Computed values

ordered ZnSe<sub>0.25</sub>S<sub>0.75</sub> in #38; HSE06; calculated least direct gap: 3.10 eV; calculated band gap with spin-orbit coupling: 3.03 eV
ordered LiZnIn<sub>0.5</sub>Ga<sub>2.5</sub>As<sub>4</sub> in #25; HSE06; calculated least direct gap: 1.02 eV